DFT results

Compound, Symmetry, Case, Functional, Remark, Result
K6Bi2SC4O16, Fd-3, -, PBEsol, -, mean density of states in a window of roughly ±0.4 eV centred on E_F 0.197 states/eV per atom
4Hc-TaSe2, -, +1% (0001) biaxial strain, HSE06+D3(BJ), -, mean density of states in a window of roughly ±0.4 eV centred on E_F 0.521 states/eV per atom
Cs2KVBr6, Fm-3m, NM calculation, WC, "doubtful: the average over energy may be far from the value at the Fermi level itself, and can even change the other way", mean density of states in a window of roughly ±0.4 eV centred on E_F 0.822 states/eV per atom
ordered Ta0.5Nb0.5Zn2Tl, P4/mmm, -0.5% (110) biaxial strain, WC, -, mean density of states in a window of roughly ±0.4 eV centred on E_F 0.315 states/eV per atom
ordered In1.5Ga2.5C3, Pm, -, mTASK, -, mean density of states in a window of roughly ±0.4 eV centred on E_F 0.044 states/eV per atom
V4Cu5O12, C2/c, -, r2SCAN+rVV10, -, mean density of states in a window of roughly ±0.4 eV centred on E_F 0.335 states/eV per atom; spin polarization near the Fermi level -18.71 %; highest spin moment of any atom 0.909 Bohr magnetons
Co6Sn5Al, Cmmm, ferromagnetic, HSE06, doubtful: it relaxed to a cell whose proportions differ from the given one's by over 8%, mean density of states in a window of roughly ±0.4 eV centred on E_F 0.198 states/eV per atom; spin polarization near the Fermi level 12.87 %; highest spin moment of any atom 1.261 Bohr magnetons
Y3Pd2Ga7, R-3m, at the lattice parameters of Y3Pd2Al7, PBEsol, -, mean density of states in a window of roughly ±0.4 eV centred on E_F 0.448 states/eV per atom
PdNi5Te6Se2, R3m, -1% biaxial strain in the (0001) plane, r2SCAN, -, mean density of states in a window of roughly ±0.4 eV centred on E_F 0.575 states/eV per atom; strain energy per atom 1.725 meV atom⁻¹; average in-plane stress (tensile positive) -1.177 GPa
Nb2Cu3Al, P6_3/mmc, -, LDA, -, mean density of states in a window of roughly ±0.4 eV centred on E_F 1.160 states/eV per atom; highest spin moment of any atom 0.000 Bohr magnetons
pyrochlore Lu2V2O7, Fd-3m, -, PBEsol, "doubtful: the average over energy may be far from the value at the Fermi level itself, and can even change the other way", mean density of states in a window of roughly ±0.4 eV centred on E_F 0.480 states/eV per atom
NpB12, Fm-3m, -, LDA, -, mean density of states in a window of roughly ±0.4 eV centred on E_F 0.408 states/eV per atom; spin polarization near the Fermi level 41.60 %; highest spin moment of any atom 2.505 Bohr magnetons
ordered Ga0.5Al0.5As0.125P0.125Sb0.75, Cm, 6 GPa, r2SCAN, -, mean density of states in a window of roughly ±0.4 eV centred on E_F 0.037 states/eV per atom
KFeO3, Pm-3m, ferromagnetic alignment, LDA, -, mean density of states in a window of roughly ±0.4 eV centred on E_F 0.566 states/eV per atom; spin polarization near the Fermi level 5.81 %; highest spin moment of any atom 2.183 Bohr magnetons
La3Pd4Pb4, Immm, -, r2SCAN, -, mean density of states in a window of roughly ±0.4 eV centred on E_F 0.587 states/eV per atom
BaCu4Se3, Cmcm, +3% biaxial strain in the (100) plane, r2SCAN, -, mean density of states in a window of roughly ±0.4 eV centred on E_F 0.069 states/eV per atom; strain energy per atom 10.05 meV atom⁻¹; average in-plane stress (tensile positive) 2.718 GPa
Sn5Se5S, Cm, -, LDA, -, mean density of states in a window of roughly ±0.4 eV centred on E_F 0.399 states/eV per atom
Ni7LiCu4, Pmm2, -, TM, -, mean density of states in a window of roughly ±0.4 eV centred on E_F 0.995 states/eV per atom; spin polarization near the Fermi level -43.08 %; highest spin moment of any atom 0.486 Bohr magnetons
CrRh3, Pm-3m, ferromagnetic alignment, HSE06, -, mean density of states in a window of roughly ±0.4 eV centred on E_F 0.696 states/eV per atom; spin polarization near the Fermi level 17.82 %; highest spin moment of any atom 3.078 Bohr magnetons
Co, Cmcm, no spin, PBEsol, -, mean density of states in a window of roughly ±0.4 eV centred on E_F 2.453 states/eV per atom; energy difference ΔE relative to the calculation started from ferromagnetic (FM) order 181.2 meV per Co atom
CoPd2, Cmcm, moments alternating up-down-up-down, r2SCAN, -, mean density of states in a window of roughly ±0.4 eV centred on E_F 1.000 states/eV per atom; highest spin moment of any atom 2.145 Bohr magnetons; E − E(parallel-spin start) 128.8 meV per Co atom
TaSi5CGe5, P3m1, -, vdW-DF3-opt1, -, mean density of states in a window of roughly ±0.4 eV centred on E_F 0.394 states/eV per atom
Zr2TiCo2Si3, Cmc2_1, "ε_biax = +2% in the (001) plane, all other strains zero", BEEF-vdW, -, mean density of states in a window of roughly ±0.4 eV centred on E_F 0.823 states/eV per atom
Mo4Mn5CrCo2, C2/m, -, r2SCAN, -, mean density of states in a window of roughly ±0.4 eV centred on E_F 1.064 states/eV per atom; isotropic shear modulus μ (Hill approximation) 138.4 GPa; polycrystalline Young's modulus (Hill) 359.4 GPa; Poisson's ratio (Hill) 0.299; polycrystalline P-wave velocity 7.134 km s⁻¹; transverse wave speed c_T in a polycrystalline solid 3.822 km s⁻¹